First-principles data

At the r2SCAN+rVV10 level, a surface Si atom (bonded to 3 Si, and to I of the adsorbate; 1.5 Å below the adsorbate-free surface's top heavy atom) beside reacted SiH2I2 (split into FH2ISi (with F from the slab, with no bond to the surface) and I (on Si)) on Si(100)-(2×1), with one F on each dimer atom (coverage 0.85 per nm²) (remark: other products may be lower) shows a shortest bond length Si-Si of 2.35 Å, a longest bond length Si-Si of 2.41 Å and a bond length Si-I (to the adsorbate) of 2.45 Å.